r²SCAN gives orthorhombic Ba2In4Pd5 in #69 a ħω_p of 2.76 eV, an rms band velocity at the Fermi level of 4.12 ×10⁵ m/s, a ρ·λ of 29.7 ×10⁻¹⁶ Ω m², a lowest plasma frequency ωp of 2.42 eV, an ωp,max of 3.29 eV and a resistivity × MFP along the best axis of 23.4 ×10⁻¹⁶ Ω m².
r²SCAN gives YCoAl in Pnma a ħω_p of 1.88 eV, an rms band velocity at the Fermi level of 2.48 ×10⁵ m/s, a ρ·λ of 37.9 ×10⁻¹⁶ Ω m², a lowest plasma frequency ωp of 1.37 eV, an ωp,max of 2.40 eV and a resistivity × MFP along the best axis of 23.1 ×10⁻¹⁶ Ω m².
r²SCAN gives orthorhombic MgRu2Si in #63 a ħω_p of 4.63 eV, an rms band velocity at the Fermi level of 5.53 ×10⁵ m/s, a ρ·λ of 13.9 ×10⁻¹⁶ Ω m², a lowest plasma frequency ωp of 2.64 eV, an ωp,max of 6.07 eV and a resistivity × MFP along the best axis of 7.91 ×10⁻¹⁶ Ω m².
r²SCAN gives orthorhombic Al2Pd8Sc in #71 a ħω_p of 4.12 eV, an rms band velocity at the Fermi level of 5.62 ×10⁵ m/s, a ρ·λ of 17.6 ×10⁻¹⁶ Ω m², a lowest plasma frequency ωp of 3.75 eV, an ωp,max of 4.42 eV and a resistivity × MFP along the best axis of 15.8 ×10⁻¹⁶ Ω m².
r²SCAN gives monoclinic PtRhRu4 in #12 a ħω_p of 6.98 eV, an rms band velocity at the Fermi level of 5.29 ×10⁵ m/s, a ρ·λ of 5.94 ×10⁻¹⁶ Ω m², a lowest plasma frequency ωp of 6.32 eV, an ωp,max of 8.01 eV and a resistivity × MFP along the best axis of 4.64 ×10⁻¹⁶ Ω m².
r²SCAN gives RaTl3 in P63/mmc a ħω_p of 3.57 eV, an rms band velocity at the Fermi level of 5.52 ×10⁵ m/s, a ρ·λ of 22.8 ×10⁻¹⁶ Ω m², a lowest plasma frequency ωp of 2.69 eV, an ωp,max of 4.87 eV and a resistivity × MFP along the best axis of 13.7 ×10⁻¹⁶ Ω m².
r²SCAN predicts that Ba2CaIr4Ge4 in Cmcm has a ħω_p of 2.33 eV, an rms band velocity at the Fermi level of 3.12 ×10⁵ m/s, a ρ·λ of 30.8 ×10⁻¹⁶ Ω m², a lowest plasma frequency ωp of 1.14 eV, an ωp,max of 3.14 eV and a resistivity × MFP along the best axis of 19.6 ×10⁻¹⁶ Ω m².
r²SCAN predicts that hexagonal AuN2Ti3 in #194 has a ħω_p of 4.09 eV, an rms band velocity at the Fermi level of 3.47 ×10⁵ m/s, a ρ·λ of 11.1 ×10⁻¹⁶ Ω m², a lowest plasma frequency ωp of 3.98 eV, an ωp,max of 4.15 eV and a resistivity × MFP along the best axis of 10.9 ×10⁻¹⁶ Ω m².
r²SCAN gives tetragonal GeNbTi2 in #123 a ħω_p of 4.25 eV, an rms band velocity at the Fermi level of 4.22 ×10⁵ m/s, a ρ·λ of 12.0 ×10⁻¹⁶ Ω m², a lowest plasma frequency ωp of 4.07 eV, an ωp,max of 4.58 eV and a resistivity × MFP along the best axis of 10.5 ×10⁻¹⁶ Ω m².
r²SCAN gives La2AgZn2 in C2/m a ħω_p of 2.43 eV, an rms band velocity at the Fermi level of 2.92 ×10⁵ m/s, a ρ·λ of 26.0 ×10⁻¹⁶ Ω m², a lowest plasma frequency ωp of 2.29 eV, an ωp,max of 2.54 eV and a resistivity × MFP along the best axis of 24.1 ×10⁻¹⁶ Ω m².
r²SCAN predicts that orthorhombic IrNb5 in #65 has a ħω_p of 5.56 eV, an rms band velocity at the Fermi level of 6.21 ×10⁵ m/s, a ρ·λ of 10.9 ×10⁻¹⁶ Ω m², a lowest plasma frequency ωp of 4.53 eV, an ωp,max of 6.30 eV and a resistivity × MFP along the best axis of 8.47 ×10⁻¹⁶ Ω m².
r²SCAN gives Nb2PdCu in P4/mmm a ħω_p of 6.36 eV, an rms band velocity at the Fermi level of 6.18 ×10⁵ m/s, a ρ·λ of 7.95 ×10⁻¹⁶ Ω m², a lowest plasma frequency ωp of 5.43 eV, an ωp,max of 6.78 eV and a resistivity × MFP along the best axis of 6.73 ×10⁻¹⁶ Ω m².
r²SCAN gives orthorhombic GeMn5Rh6 in #71 a ħω_p of 3.06 eV, an rms band velocity at the Fermi level of 3.53 ×10⁵ m/s, a ρ·λ of 20.7 ×10⁻¹⁶ Ω m², a lowest plasma frequency ωp of 1.70 eV, an ωp,max of 3.78 eV and a resistivity × MFP along the best axis of 14.9 ×10⁻¹⁶ Ω m².
r²SCAN predicts that monoclinic IrLa2Si2 in #12 has a ħω_p of 2.50 eV, an rms band velocity at the Fermi level of 2.67 ×10⁵ m/s, a ρ·λ of 24.0 ×10⁻¹⁶ Ω m², a lowest plasma frequency ωp of 1.95 eV, an ωp,max of 2.80 eV and a resistivity × MFP along the best axis of 20.3 ×10⁻¹⁶ Ω m².
r²SCAN gives monoclinic C3Cr4Ge3Zr2 in #15 a ħω_p of 2.15 eV, an rms band velocity at the Fermi level of 2.19 ×10⁵ m/s, a ρ·λ of 25.2 ×10⁻¹⁶ Ω m², a lowest plasma frequency ωp of 1.69 eV, an ωp,max of 2.43 eV and a resistivity × MFP along the best axis of 20.9 ×10⁻¹⁶ Ω m².
r²SCAN predicts that hexagonal Al3IrLa2 in #194 has a ħω_p of 2.47 eV, an rms band velocity at the Fermi level of 2.92 ×10⁵ m/s, a ρ·λ of 29.2 ×10⁻¹⁶ Ω m², a lowest plasma frequency ωp of 2.04 eV, an ωp,max of 3.16 eV and a resistivity × MFP along the best axis of 18.6 ×10⁻¹⁶ Ω m².